Calculated properties

Crystal  Symmetry  Case  Method  Remark  Result
L12 trinickel silicide  -  -0.8% uniaxial strain along [110]  GGA-PBE  -  Fermi-surface average of vF 1.639 10⁵ m/s; E_strained − E_unstrained 0.675 meV atom⁻¹; stress along the uniaxial loading direction (positive for tension) -2.393 GPa
stannous sulfide (SnS)  No. 131  on the lattice of PtS  r²SCAN  doubtful  Fermi-surface average of vF 5.440 10⁵ m/s